Calculations on the reaction 1/2 O2(g) → O(surface) on clean Pt(111) surface after uptake of 30.0 O atoms/nm² (0.80 nm² surface cell) with RPBE//r²SCAN+rVV10 (remark: r2SCAN+rVV10 missed its lab check; a rebuilt layer, which a real surface needn't reach; r2SCAN+rVV10's magnetism here may be an artefact) yield an integral reaction energy at this coverage, averaged from zero coverage of -0.48 eV and a ΔE_r averaged over the coverage interval starting at 22.5 nm⁻² and ending at this coverage of -0.57 eV.